| compound | space group | case | method | remark | vacuum work function [eV] |
|---|---|---|---|---|---|
| (11-20)-oriented Pd2PtTe3Se3 surface | P3m1 | 7.8 Å film | BEEF-vdW | - | 5.03 |
| (110)-oriented MoTi5 surface | P-1 | 10.5 Å film | HSE06 hybrid DFT | - | 3.91 |
| AuRa2O3 | - | slab model of the (001) surface, about 13 Å thick (on the ordered crystal's own axes), with Ba for the outermost Ra | TM | - | 1.59 |
| (110)-oriented Ag8Sc surface | I4/mmm | 6.1 Å film | HISS | - | 4.21 |
| (10-10)-oriented PdTiSi surface | P-62m | 9.2 Å film | r2SCAN meta-GGA | - | 4.43 |
| Au2Sb | P63/mmc | (0001) surface, 8.6 Å film | r2SCAN+SOC | - | 4.70 |
| ordered Hf0.5Ti0.5S0.5Se1.5 | - | Ti_{Hf}⁰ center in a sheet, 36-atom cell | DFT-LDA | doubtful | 5.80 |
| ScPd7Ge2 | I4/mmm | (100) surface, 8.0 Å film | r2SCAN meta-GGA | - | 4.56 |
| AgAl3 | Pmmn | (010) surface, 4.0 Å film | r2SCAN+rVV10 | - | 4.56 |
| WNb2 | - | slab model of the (001) surface, about 10 Å thick, with Mo for the outermost Nb | vdW-DF | - | 3.38 |
| ScAuIn | P-62m | (10-10) surface, 17.6 Å film | HSE06 hybrid DFT | - | 4.38 |
| Sc3Ir2Cu | P4/mmm | (110) surface, 8.9 Å film | r2SCAN meta-GGA | - | 3.90 |
| (10-10)-oriented InRh2Ba surface | P6_3/mmc | 12.0 Å film | DFT (PBEsol) | - | 3.16 |
| Sc5As4Se | Immm | (010) surface, 8.1 Å film | r2SCAN+SOC | - | 3.68 |
| (001)-oriented RuMo5Nb6 surface | Immm | 6.8 Å film | DFT (PBEsol) | - | 4.74 |
| (10-10)-oriented Cu2NiSr surface | R-3m | 3.6 Å film | r2SCAN meta-GGA | - | 4.06 |